First-principles data

Crystal & Space group & System & Method & Remark & Energy difference E − E(FM start) [meV per Fe atom] \\
\hline
SnFeGe & Ima2 & spins alternating (110) planes & r²SCAN & doubtful: it includes the strain energy of another functional's geometry & 166.0 \\